Simulation summary

At the r2SCAN level, monoclinic HfRuZn$_{11}$ (space group C2/m, monoclinic) shows a reflectance (λ = 450 nm) of 54 %, a reflectance (λ = 550 nm) of 55 %, a reflectance (λ = 633 nm) of 58 % and a reflectance (λ = 650 nm) of 58 %.